{"formula": "Ca7Zn4Ga4", "sg": "Immm", "xc": "r2SCAN+rVV10", "net spin moment [μB per atom]": 0.00}
{"formula": "KSb", "sg": "P42", "xc": "r2SCAN+rVV10", "density [g/cm^3]": 3.52, "energy of cohesion [eV atom⁻¹]": 2.34, "lab value": "KSb (P21/c): density 3.52 g/cm³ (X-ray)"}